Task: estimate the RPBE//rev-vdW-DF2 result for the reaction cyclo[CCCHCHCH]* → CCHCHCHC* on Si-terminated C49-TiSi2(021) (axes a < c < b) (remark: a much lower path may exist).
Answer: activation barrier from the adsorbed reactant 1.25 eV